Simulation summary

MnFe, (101)-oriented slab, slab thickness ca. 8 Å, Miller indices {111} in the underlying cubic lattice, Pd substitution at the outermost Mn positions; GGA-PBEsol (remark: doubtful); spin polarization near the Fermi level: -14.61 %; maximum local spin moment: 1.977 Bohr magnetons
GeSi3O8 (space group #5), silver dopant on a silicon site (site 2 of 2), site fraction 1/6; GGA-PBEsol; net spin magnetic moment per cell: 1 Bohr magnetons; maximum local spin moment: 0.105 Bohr magnetons